Calculated properties

Calculations on VPd (P4/nmm, no. 129) with HISS yield a calculated electronic band gap of 0.00 eV.
Calculations on a neutral fluorine monovacancy in matlockite-type CaFCl (48-atom supercell, elemental reference states) with r²SCAN yield a formation enthalpy of 6.92 eV.
Calculations on Ga substituting for Cu (site 1 of 2) in Cu2ZnGeTe4 (I-4) (1 in 10) with vdW-DF3-opt2 (remark: doubtful: it includes the strain energy of another functional's geometry) yield a ΔE_sub of 0.18 eV.
Calculations on a magnesium atom occupying a titanium lattice site (6-fold site) in Ti3AlC2 MAX phase (site fraction 1/24) with PET-OMat-S (machine-learned potential) yield a ΔE_sub of 3.63 eV.
With MACE-MPA-0 (machine-learned potential), we obtain for a silicon atom occupying a palladium lattice site in CsCl-type PdIn (site fraction 1/16) a ΔE_sub of 2.43 eV.
With GAM, we obtain for a zinc atom occupying a palladium lattice site (site 3 of 4) in Zr2Pd9Ag (P4/mmm, no. 123) (site fraction 1/18) a N(E) within ~0.4 eV of E_F of 0.335 states/eV per atom.
Calculations on a neutral Rh vacancy (4-fold site) in Yb4Rh7Ge6 (Im-3m) (34-atom cell, from the pure elements) with r²SCAN (remark: doubtful) yield a formation enthalpy of 2.06 eV.
Calculations on the (001) facet of CrCoP (Pnma, no. 62) (9.9 Å thick layer) with PBEsol+DMFT yield a maximum long-time d-shell magnetic moment in the paramagnetic phase of 3.463 Bohr magnetons and a largest instantaneous d-shell moment m_inst of 3.713 Bohr magnetons.